{"formula": "LiTiNi₂", "sg": "Fm3̄m", "xc": "GGA-PBEsol", "density [g/cm³]": 6.04, "states at Fermi level [per eV per atom]": 0.79}
{"formula": "rock-salt YSb", "xc": "r²SCAN", "density [g/cm³]": 5.85, "energy above competing phases [meV/atom]": -307, "cohesive energy [eV/atom]": 4.73, "states at Fermi level [per eV per atom]": 0.11, "experiment": "density 5.97 g/cm³ (cubic), cohesive energy 911 kJ/mol (heats of formation)"}
{"formula": "Co₃Si₇", "sg": "Im3̄m", "case": "non-spin-polarized", "xc": "r²SCAN", "density [g/cm³]": 5.01, "cohesive energy [eV/atom]": 4.92}
{"formula": "Ba₂Pd₂I", "sg": "P6₃/mmc", "xc": "r2SCAN+rVV10", "density [g/cm³]": 6.10, "energy above competing phases [meV/atom]": -7, "cohesive energy [eV/atom]": 4.02, "states at Fermi level [per eV per atom]": 0.34}